DFT results

Rb<sub>2</sub>BrF (P4/mmm) by revPBE => computed bandgap energy 4.2 eV